Simulation summary

compound	case	theory	remark	result
Al-on-In substitutional defect near the amorphous HfO$_2$/amorphous In$_3$GaZn$_2$O$_8$ heterointerface	3.3 Å deep in a-In$_3$GaZn$_2$O$_8$, measured from interface 1	DFT-HSE06	one site in one model; a metastable level; the glass itself may hold the carrier; includes a wider rearrangement of the stack; this method missed its lab check	trap energy E$_T$ − E$_V$ for the +2/+1 transition, with respect to the a-In$_3$GaZn$_2$O$_8$ valence band 1.32 eV
near-interface oxygen vacancy in a-Al$_2$O$_3$/a-In$_3$GaZn$_2$O$_8$	4-coordinated site (all Al) in amorphous Al$_2$O$_3$, 5.2 Å away from interface 1	TASK	one site in one model; one charge is only metastable; a nearby site is lower; a lower state of another sort isn't counted; a lower structure may be missing; the same calculation in HSE06 missed its lab check	trap energy E$_T$ − E$_V$ for the +2/+1 transition, with respect to the a-In$_3$GaZn$_2$O$_8$ valence band 3.00 eV; trap energy E$_T$ − E$_V$ for the +2/0 transition, with respect to the a-In$_3$GaZn$_2$O$_8$ valence band 2.81 eV